Within r2SCAN, a Zn atom (bonded to 5 O; 3.82 Å from the defect) at an O vacancy (charge 0; the missing O was bonded to 2 In and 1 Ga; nearest metals In at 1.5 Å, Ga at 1.7 Å, In at 2.5 Å, Zn at 3.2 Å and In at 3.5 Å) in low-density amorphous InGaZnO4 (5.53 g/cm³) (remark: such values missed their lab check; a learned potential made the glass) is found to have a ⁶⁷Zn quadrupolar coupling constant C_Q of 22.5 MHz and an asymmetry parameter η of the electric field gradient tensor of 0.35.